{"formula": "AlTaN2O", "sg": "#9", "case": "point defect O_i^{×}, 40-atom supercell", "xc": "PBE", "maximum atomic displacement in the host lattice [Å]": 0.347}
{"formula": "Sc10InGaN12", "sg": "C2/m", "xc": "LDA", "remark": "doubtful: it includes the strain energy of another functional's geometry", "E_mix (ref. Sc5InN6 and Sc5GaN6, both P2/m) [meV/atom]": 3.010}
{"formula": "ordered W0.5Mo0.5N", "sg": "#156", "case": "point defect S_N (site 3 of 4), site fraction 1/16", "xc": "r²SCAN+D3(BJ)-ATM", "D(E) averaged from about 0.4 eV below to about 0.4 eV above E_F [states/eV per atom]": 0.378}
{"formula": "InAlO3", "sg": "P63/mmc", "case": "(10-10) surface, 8.5 Å film", "xc": "r²SCAN+rVV10", "ionization potential [eV]": 5.9}
{"formula": "(100)-oriented Cd2ZnS3 surface", "sg": "#119", "case": "t_film = 8.1 Å", "xc": "Stillinger-Weber (force field)", "surface energy per unit area [J/m²]": 1.0}
{"formula": "(11-20)-oriented HfMoN2 surface", "sg": "#187", "case": "t_film = 5.4 Å", "xc": "PBEsol", "work function Φ [eV]": 3.6}
{"formula": "BaCu3Ga4", "sg": "#123", "case": "point defect Ba_i^{×}, 32-atom supercell", "xc": "PBEsol", "D(E) averaged from about 0.4 eV below to about 0.4 eV above E_F [states/eV per atom]": 0.354}
{"formula": "α-tin selenide", "sg": "#62", "case": "nanosheet, 1 monolayer", "xc": "rev-vdW-DF2", "energy of cleavage [J/m²]": 0.5}
{"formula": "Fe2PtPd", "sg": "Pmmm", "case": "(110) surface, 8.7 Å film", "xc": "vdW-DF", "work function Φ [eV]": 4.8}
{"formula": "GaAlSiO5", "sg": "Pc", "xc": "r2SCAN", "V/N [Å³/atom]": 11}
{"formula": "Mg3Zn2O5", "sg": "I4/mmm", "case": "Bi substituting for Mg (site 1 of 2), 1 in 15", "xc": "r2SCAN", "ΔE_sub [eV]": 8.1}
{"formula": "(11-20)-oriented Al3PAs2 surface", "sg": "#156", "case": "t_film = 8.0 Å", "xc": "r2SCAN", "electron affinity [eV]": 4.2}
{"formula": "Cd5SSe2Te2", "sg": "#160", "xc": "PET-MAD-S 1.6 (machine-learned potential)", "c44 [GPa]": 13.41, "ν (Hill average)": 0.345, "polycrystalline longitudinal elastic wave velocity v_l [km/s]": 3.438, "transverse sound velocity v_t of the polycrystalline aggregate [km/s]": 1.671, "Debye characteristic temperature from elastic data [K]": 178.9}
{"formula": "wurtzite BP", "sg": "P63mc", "xc": "PBE", "a [Å]": 3.200, "c [Å]": 5.306, "D_calc [g cm⁻³]": 2.950, "mean nearest-neighbor separation [Å]": 1.964, "average nearest-neighbor distance around B (CN = 4) [Å]": 1.970, "lab value": "BP (cubic, F-43m): density 2.97 g/cm³ (theoretical density)"}
{"formula": "ZrSnTe4", "sg": "#10", "xc": "RPBE", "D(E) averaged from about 0.2 eV below to about 0.2 eV above E_F [states/eV per atom]": 0.448}
{"formula": "Al4N3P", "sg": "#215", "case": "point defect Ar_i^{×}, pure-element reservoirs, 64-atom supercell", "xc": "PBEsol", "remark": "doubtful: the cells may differ in a second way, such as a distortion that only some of them made, so their differences needn't come from the stated change", "E_form [eV]": 0.0}